Formula & Space group & Case & Method & Remark & Result \\
\hline
GaSb & F-43m & P on Sb's site at the Ga core of the 30° Shockley partial, Burgers vector 1/6⟨112⟩, line along ⟨110⟩, glide plane (111), core structure: glide set, with its core atoms paired along the line, one defect per 17.3 Å of line & DFT-r2SCAN & this method missed its lab check in Si & binding energy to the dislocation (positive if they attract, charge 0) 0.20 eV \\
ZnO & P6$_3$mc, no. 186 & interstitial Cu atom at an edge-type threading dislocation (a-type), Burgers vector 1/3⟨11-20⟩, line along [0001], glide plane (1-100), core structure: 8 ring, one defect per 10.4 Å of line & dielectric-dependent r2SCAN hybrid on r2SCAN geometries & the same calculation in r2SCAN missed its lab check in Si & binding energy to the dislocation (positive if they attract, charge +1) 1.95 eV \\